Calculated properties

PBE0-D3(BJ)/SMD//B3LYP-D4 predicts that cleavage of the Si–O bond in Si(CH3)(OH)2-OSiH3, a molecular model of low-k organosilicate glass, by the OH⁻ ion in water (4 further explicit waters, etchant at 1 mol/L, associative path) (remark: this method missed its lab check; the change with temperature is unreliable) has a per-bond log10 TST rate (rate in s⁻¹) for 1 M etchant at T = 80 °C of 2.1.

r2SCAN-D4/SMD//B3LYP-D4 predicts that the aqueous cleavage of the Si-C bond of SiF3-CH2Cl (a cluster model of a low-k film, as made or after a plasma) by water (3 further explicit waters, in pure water, associative path) (remark: this method missed its lab check; the change with temperature is unreliable) has a log10(k_Eyring/s⁻¹) per bond at 80 °C in pure water of -5.9 and a log10(k_Eyring/s⁻¹) per bond at 160 °C in pure water of -4.0.